Computed values

Q: What does PBE give for anosovite-type Ta₃N₅ (-1.2% biaxial strain in the (001) plane)?
A: The hole mass (harmonic mean over directions) is 0.535 m_e, the energy relative to the unstrained cell is 5.919 meV/atom and the mean in-plane stress, positive in tension is -6.034 GPa.

Q: What does PBE give for CuAu-ordered AlInAs2 (space group P-4m2) (+2.4% biaxial strain in the (001) plane, other dimensions held)?
A: The hole mass (harmonic mean over directions) is 0.086 m_e, the energy relative to the unstrained cell is 11.91 meV/atom and the mean in-plane stress, positive in tension is 2.809 GPa.

Task: estimate the LDA (VWN) result for MgGeN2 (space group P3m1) (remark: doubtful: the gap is so narrow that the bands may be inverted).
Answer: hole mass (harmonic mean over directions) 0.385 m_e

Task: estimate the PBEsol result for cubic perovskite AlLaO₃ (+4.5% biaxial strain in the (111) plane, other dimensions held).
Answer: hole mass (harmonic mean over directions) 0.998 m_e, energy relative to the unstrained cell 62.83 meV/atom and mean in-plane stress, positive in tension 18.74 GPa